Simulation summary

When C2H4 adsorbed at the bare (001) face of monoclinic HfO2 (adsorbed as the whole molecule, 0.95 per square nanometre) is calculated with ωB97M-V//r2SCAN+rVV10 (remark: the surface is metastable, as it has a lower form; a bond of the surface opens), the adsorption energy E_ads (negative = exothermic) is -1.28 eV.